Simulation summary

| Crystal | System | Functional | Remark | Result |
|---|---|---|---|---|
| Si(100)-(2×1), with one H on each dimer atom | band of the antisymmetric Si-O stretch of O bonded to C and Si (mixed with the O-C stretch of CH3 bonded to O; one mode per cell) at the reacting site after the step Si-H* + SiPh(OMe)3 → Si-SiPh(OMe)2* + MeOH, 1.2 nm² cell | DFT (PBEsol) | not checked against measurements; the product may have lower forms; rough, from few k-points | sum of the two in-plane components of the infrared intensity per cell 88 km/mol |
| t-phase Hf0.75Zr0.25O2 (P42/nmc) with 12.5% Gd (cation-site basis) and 3.12% compensating O vacancies (O-site basis) | fully relaxed, single Hf21Zr7Gd4O62 SQS | hybrid DFT (HSE06) | not checked against measurements; the tetragonal cell is distorted, and is tetragonal only on average; nearer to cubic than to tetragonal | shortest pseudocubic lattice parameter 5.124 angstrom; bpc (apc ≤ bpc ≤ cpc) 5.138 angstrom; pseudocubic long-axis length 5.181 angstrom |
| an extra H atom in amorphous W64B20N16 | mean over cells, without zero-point energy | DFT (r2SCAN) | not checked against measurements; for H in metallic glasses such barriers are mostly above the measured ones; a learned potential made the glass | activation energy for permeation per atom relative to H2 gas 0.90 eV; Ea for diffusion 0.97 eV |
| cubic diamond (C) | (Al_C–N_C) defect complex, most stable configuration of each charge state | hybrid DFT (HSE06) | - | Ω_rel at q = 0 9.2 Å3; biaxial strain coefficient of the formation energy, (001) plane, tensile strain positive, charge state q = 0 -476 meV/%; strain sensitivity of the defect formation energy under [110] uniaxial tensile stress, signed minimum over orientations (q = 0) -246 meV/%; dE_f/dε for uniaxial stress ∥ [110] (ε > 0 in tension, q = 0, max. over orientations) -226 meV/% |
| wurtzite BeO doped with 25% Zn on the cation sites | no applied stress, one quasirandom Be36Zn12O48 supercell, lowest-energy route found for polarity inversion of 48 f.u., path unconstrained | r2SCAN+rVV10 | not checked against measurements | transition-state energy for polarization switching, relative to the initial polar state 57.1 meV per formula unit |
| 180° domain wall on (100) in polar orthorhombic (Pca21) HfO2 | -1% biaxial strain ⊥ polar axis, tetragonal motif kept, polar layers shifted half a cell | r2SCAN+rVV10 | not checked against measurements; the functionals may have ended in unlike forms of the wall | domain wall energy 543.8 mJ/m² |
| amorphous-phase ZnSnO3 | reaction Sn-O + H2O → Sn-OH + H-O of one molecule with one Sn-O bond, at one 2.02 Å bond picked for a low transition state, with the attacked Sn bonded to 5 O, and the leaving O to 1 Zn and 2 Sn at angles of 117° and 141° to the bond, before the molecule comes | r2SCAN+rVV10 | a learned potential made the glass | q_Bader(attacked Sn) 2.50 e; Bader effective charge of the departing O atom -1.28 e |
| the gas-phase protolysis Al(CH3)ClF + HF → AlClF2 + CH4 | - | ωB97M-V//ωB97X-D3(BJ) | - | ΔH of reaction at 298 K -160.8 kJ/mol; reaction free energy ΔG at 100 °C and 1 bar -154.4 kJ/mol; reaction free energy ΔG at 200 °C and 1 bar -152.7 kJ/mol; reaction free energy ΔG at 300 °C and 1 bar -150.9 kJ/mol; reaction free energy ΔG at 400 °C and 1 bar -148.9 kJ/mol |